DFT results

According to r2SCAN, the sodium actinium tungsten oxide NaAcW₂O₈ in I-4 has an O 2p PDOS per atom integrated over occupied states of 4.8 and an occupied O 2p band centre relative to the VBM of -1.86 eV. At the r2SCAN level, intermetallic YScMg in I4mm shows an Y 4d PDOS per atom integrated over occupied states of 2.4, a centroid of the occupied Y 4d PDOS (EF = 0) of -0.98 eV, a Sc 3d PDOS per atom integrated over occupied states of 1.9 and a centroid of the occupied Sc 3d PDOS (EF = 0) of -0.81 eV. According to r2SCAN, Ba4Au2In in Cmmm has a Ba 5p PDOS per atom integrated over occupied states of 6.0, a centroid of the occupied Ba 5p PDOS (EF = 0) of -14.39 eV, an Au 5d PDOS per atom integrated over occupied states of 9.9, a centroid of the occupied Au 5d PDOS (EF = 0) of -4.38 eV, an In 5s PDOS per atom integrated over occupied states of 1.7 and a centroid of the occupied In 5s PDOS (EF = 0) of -5.03 eV. According to r2SCAN, intermetallic Sc₄RhIn₃ in P4/mmm has an In 5p PDOS per atom integrated over occupied states of 2.5 and a centroid of the occupied In 5p PDOS (EF = 0) of -2.58 eV. At the r2SCAN+rVV10 level, the lanthanum magnesium nitride La₃MgN in Cmmm shows a La 5d PDOS per atom integrated over occupied states of 2.1, a centroid of the occupied La 5d PDOS (EF = 0) of -1.30 eV, a La 4f PDOS per atom integrated over occupied states of 0.1, a centroid of the occupied La 4f PDOS (EF = 0) of -1.68 eV, a N 2p PDOS per atom integrated over occupied states of 3.9 and a centroid of the occupied N 2p PDOS (EF = 0) of -3.00 eV. According to r2SCAN, intermetallic Zn₈GaAl₂ in C2/m has a Zn 3d PDOS per atom integrated over occupied states of 10, a centroid of the occupied Zn 3d PDOS (EF = 0) of -7.91 eV, a Ga 4s PDOS per atom integrated over occupied states of 1.7, a centroid of the occupied Ga 4s PDOS (EF = 0) of -6.60 eV, a Ga 4p PDOS per atom integrated over occupied states of 3.3 and a centroid of the occupied Ga 4p PDOS (EF = 0) of -4.04 eV. According to r2SCAN, intermetallic Pt₃Zn₂Ga in P-3m1 has a Pt 5d PDOS per atom integrated over occupied states of 9.2, a centroid of the occupied Pt 5d PDOS (EF = 0) of -3.73 eV, a Zn 3d PDOS per atom integrated over occupied states of 10, a centroid of the occupied Zn 3d PDOS (EF = 0) of -7.75 eV, a Ga 4s PDOS per atom integrated over occupied states of 1.2 and a centroid of the occupied Ga 4s PDOS (EF = 0) of -8.19 eV. At the r2SCAN level, YMg9Pd3 in C2/m shows an Y 4d PDOS per atom integrated over occupied states of 2.5, a centroid of the occupied Y 4d PDOS (EF = 0) of -1.38 eV, a Pd 4d PDOS per atom integrated over occupied states of 9.6 and a centroid of the occupied Pd 4d PDOS (EF = 0) of -3.16 eV. At the r2SCAN+rVV10 level, K₂ReCl₅F in I4mm shows a F 2p PDOS per atom integrated over occupied states of 5.6 and an occupied F 2p band centre relative to the VBM of -4.54 eV. According to r2SCAN, the francium thallium copper fluoride Fr₂TlCuF₆ in Fm-3m has a F 2p PDOS per atom integrated over occupied states of 5.7 and an occupied F 2p band centre relative to the VBM of -2.80 eV. According to r2SCAN+U+rVV10, the copper palladium chloride CuPdCl₄ in C2/m has a Cu 3d PDOS per atom integrated over occupied states of 9.3, an occupied Cu 3d band centre relative to the VBM of -4.13 eV, a Pd 4d PDOS per atom integrated over occupied states of 8.8, an occupied Pd 4d band centre relative to the VBM of -1.63 eV, a Cl 3p PDOS per atom integrated over occupied states of 5.4 and an occupied Cl 3p band centre relative to the VBM of -3.03 eV. At the r2SCAN level, Zr₄Ge₂CN in P-3m1 shows a Zr 4d PDOS per atom integrated over occupied states of 2.9, a centroid of the occupied Zr 4d PDOS (EF = 0) of -2.97 eV, a Ge 4s PDOS per atom integrated over occupied states of 1.5, a centroid of the occupied Ge 4s PDOS (EF = 0) of -8.75 eV, a Ge 4p PDOS per atom integrated over occupied states of 2.8 and a centroid of the occupied Ge 4p PDOS (EF = 0) of -2.86 eV.